Calculated properties

GaGeTe(0001) [R-3m]/BaSnO3(100) [Pm-3m] heterojunction by r2SCAN+rVV10 with HSE06 band edges → valence band offset Ev(GaGeTe) − Ev(BaSnO3) 1.79 eV, conduction band offset Ec(GaGeTe) − Ec(BaSnO3) 0.00670 eV
LuPO4(110) [I41/amd]/ZrO2(110) [P21/c] heterojunction by r2SCAN+rVV10 with HSE06 band edges → valence band offset Ev(LuPO4) − Ev(ZrO2) -1.49 eV, conduction band offset Ec(LuPO4) − Ec(ZrO2) 1.60 eV
SrY2O4(100) [Pnma]/MoSe2(0001) [P63/mmc] heterojunction by r2SCAN+rVV10 with HSE06 band edges → valence band offset Ev(SrY2O4) − Ev(MoSe2) 0.0535 eV, conduction band offset Ec(SrY2O4) − Ec(MoSe2) 3.95 eV
Li2O(111) [Fm-3m]/MgAl2O4(111) [Fd-3m] heterojunction by r2SCAN+rVV10 with HSE06 band edges → valence band offset Ev(Li2O) − Ev(MgAl2O4) 0.689 eV, conduction band offset Ec(Li2O) − Ec(MgAl2O4) 0.0864 eV
ZnF2(110) [P42/mnm]/CdS(10-10) [P63mc] heterojunction by r2SCAN+rVV10 with HSE06 band edges → valence band offset Ev(ZnF2) − Ev(CdS) -2.62 eV, conduction band offset Ec(ZnF2) − Ec(CdS) 1.35 eV
SiO2(001) [I-42d]/AlN(10-10) [P63mc] heterojunction by r2SCAN+rVV10 with HSE06 band edges → valence band offset Ev(SiO2) − Ev(AlN) -1.05 eV, conduction band offset Ec(SiO2) − Ec(AlN) 1.13 eV
P63mc CdBr2(0001) [4H polytype] on P-31m CdAs2O6(10-10) by r2SCAN+rVV10 with HSE06 band edges → valence band offset Ev(CdBr2) − Ev(CdAs2O6) 2.44 eV, conduction band offset Ec(CdBr2) − Ec(CdAs2O6) 2.11 eV
ZnTe(110) [F-43m]/MoTe2(0001) [P63/mmc] heterojunction, lattice match 2 by r2SCAN+rVV10 with HSE06 band edges → valence band offset Ev(ZnTe) − Ev(MoTe2) -0.255 eV, conduction band offset Ec(ZnTe) − Ec(MoTe2) 0.570 eV
Fd-3m Lu2Sn2O7(110) on I-42d CuGaS2(110) by r2SCAN+rVV10 with HSE06 band edges → valence band offset Ev(Lu2Sn2O7) − Ev(CuGaS2) -2.36 eV, conduction band offset Ec(Lu2Sn2O7) − Ec(CuGaS2) -0.0881 eV
ZnTe(111)B [F-43m]/MoSe2(0001) [P63/mmc] heterojunction, lattice match 2 by r2SCAN+rVV10 with HSE06 band edges → valence band offset Ev(ZnTe) − Ev(MoSe2) 0.797 eV, conduction band offset Ec(ZnTe) − Ec(MoSe2) 1.43 eV
CrSBr(001) [Pmmn]/GaAs(110) [F-43m] heterojunction by r2SCAN+rVV10 with HSE06 band edges → valence band offset Ev(CrSBr) − Ev(GaAs) -1.44 eV, conduction band offset Ec(CrSBr) − Ec(GaAs) -1.02 eV
SiS2(100) [Ibam]/Sb2Te3(0001) [R-3m] heterojunction by r2SCAN+rVV10 with HSE06 band edges → valence band offset Ev(SiS2) − Ev(Sb2Te3) -2.18 eV, conduction band offset Ec(SiS2) − Ec(Sb2Te3) 1.49 eV
R-3m RbYS2(0001) on F-43m InP(111)A, fit 3 by r2SCAN+rVV10 with HSE06 band edges → valence band offset Ev(RbYS2) − Ev(InP) 0.810 eV, conduction band offset Ec(RbYS2) − Ec(InP) 2.65 eV
SiO2(01-11) [P3221]/Ca4Bi2O(001) [I4/mmm] heterojunction by r2SCAN+rVV10 with HSE06 band edges → valence band offset Ev(SiO2) − Ev(Ca4Bi2O) -5.56 eV, conduction band offset Ec(SiO2) − Ec(Ca4Bi2O) 1.38 eV
CaGa4O7(100) [C2/c]/AlInAs2(001) [P-4m2] [zincblende (100)] heterojunction by r2SCAN+rVV10 with HSE06 band edges → valence band offset Ev(CaGa4O7) − Ev(AlInAs2) -2.14 eV, conduction band offset Ec(CaGa4O7) − Ec(AlInAs2) 0.946 eV
Si3N4(10-10) [P63/m]/AgCoO2(0001) [P63/mmc] heterojunction by r2SCAN+rVV10 with HSE06 band edges → valence band offset Ev(Si3N4) − Ev(AgCoO2) -0.531 eV, conduction band offset Ec(Si3N4) − Ec(AgCoO2) 2.46 eV
Pnma SnS(100) on I4/mmm Bi2O2Se(101) by r2SCAN+rVV10 with HSE06 band edges → valence band offset Ev(SnS) − Ev(Bi2O2Se) 0.995 eV, conduction band offset Ec(SnS) − Ec(Bi2O2Se) 1.28 eV
AgScO2(0001) [R-3m]/PtF4(110) [Fdd2] heterojunction by r2SCAN+rVV10 with HSE06 band edges → valence band offset Ev(AgScO2) − Ev(PtF4) 1.67 eV, conduction band offset Ec(AgScO2) − Ec(PtF4) 1.89 eV
Fm-3m MgSe(100) on P41212 MgAs4(103), fit 3 by r2SCAN+rVV10 with HSE06 band edges → valence band offset Ev(MgSe) − Ev(MgAs4) -0.917 eV, conduction band offset Ec(MgSe) − Ec(MgAs4) 0.217 eV
F-43m BeTe(110) on Pm-3m BaSnO3(110), fit 4 by r2SCAN+rVV10 with HSE06 band edges → valence band offset Ev(BeTe) − Ev(BaSnO3) 2.23 eV, conduction band offset Ec(BeTe) − Ec(BaSnO3) 2.03 eV
Cu2GeS3(010) [Cc]/C(110) [Fd-3m] heterojunction by r2SCAN+rVV10 with HSE06 band edges → valence band offset Ev(Cu2GeS3) − Ev(C) 0.729 eV, conduction band offset Ec(Cu2GeS3) − Ec(C) -3.35 eV
Sc2Se3(001) [Fddd]/LaGaO3(001) [Pnma] heterojunction by r2SCAN+rVV10 with HSE06 band edges → valence band offset Ev(Sc2Se3) − Ev(LaGaO3) 1.87 eV, conduction band offset Ec(Sc2Se3) − Ec(LaGaO3) -2.38 eV
AgInSe2(101) [I-42d]/TiO2(110) [P42/mnm] heterojunction by r2SCAN+rVV10 with HSE06 band edges → valence band offset Ev(AgInSe2) − Ev(TiO2) 2.51 eV, conduction band offset Ec(AgInSe2) − Ec(TiO2) 0.0131 eV
ScPtSb(100) [F-43m]/KBr(100) [Fm-3m] heterojunction, lattice match 2 by r2SCAN+rVV10 with HSE06 band edges → valence band offset Ev(ScPtSb) − Ev(KBr) 4.76 eV, conduction band offset Ec(ScPtSb) − Ec(KBr) 0.0232 eV
CuGaS2(101) [I-42d]/ZnO(11-20) [P63mc] heterojunction by r2SCAN+rVV10 with HSE06 band edges → valence band offset Ev(CuGaS2) − Ev(ZnO) 1.64 eV, conduction band offset Ec(CuGaS2) − Ec(ZnO) 1.31 eV
SrZrO3(110) [Pm-3m]/AlInAs2(100) [P-4m2] [zincblende (110)] heterojunction by r2SCAN+rVV10 with HSE06 band edges → valence band offset Ev(SrZrO3) − Ev(AlInAs2) -3.38 eV, conduction band offset Ec(SrZrO3) − Ec(AlInAs2) 0.0697 eV
CaSe(100) [Fm-3m]/SrS(100) [Fm-3m] heterojunction by r2SCAN+rVV10 with HSE06 band edges → valence band offset Ev(CaSe) − Ev(SrS) 0.807 eV, conduction band offset Ec(CaSe) − Ec(SrS) 0.237 eV
SrAgP(10-10) [P63/mmc]/GaAs(110) [F-43m] heterojunction by r2SCAN+rVV10 with HSE06 band edges → valence band offset Ev(SrAgP) − Ev(GaAs) 0.532 eV, conduction band offset Ec(SrAgP) − Ec(GaAs) 0.169 eV
Ag2ZnSiO4(010) [Pc]/PtF4(110) [Fdd2] heterojunction by r2SCAN+rVV10 with HSE06 band edges → valence band offset Ev(Ag2ZnSiO4) − Ev(PtF4) 1.26 eV, conduction band offset Ec(Ag2ZnSiO4) − Ec(PtF4) 0.134 eV
CuAlO2(01-12) [R-3m]/Cu2O(110) [Pn-3m] heterojunction by r2SCAN+rVV10 with HSE06 band edges → valence band offset Ev(CuAlO2) − Ev(Cu2O) -0.545 eV, conduction band offset Ec(CuAlO2) − Ec(Cu2O) 1.00 eV
R-3 Ba2BiSbO6(11-20) on I-42d CuInSe2(110) by r2SCAN+rVV10 with HSE06 band edges → valence band offset Ev(Ba2BiSbO6) − Ev(CuInSe2) -1.10 eV, conduction band offset Ec(Ba2BiSbO6) − Ec(CuInSe2) 0.864 eV
BaO(100) [Fm-3m]/HfO2(100) [P42/nmc] heterojunction, lattice match 2 by r2SCAN+rVV10 with HSE06 band edges → valence band offset Ev(BaO) − Ev(HfO2) 0.767 eV, conduction band offset Ec(BaO) − Ec(HfO2) -2.31 eV